According to r2SCANh, RuCaSrH6 (F-43m) has a calculated VBM–CBM gap of 3.54 eV.
At the r2SCAN+rVV10 level, BiMnV2Te2 (P-3m1) shows a calculated VBM–CBM gap of 0.00 eV.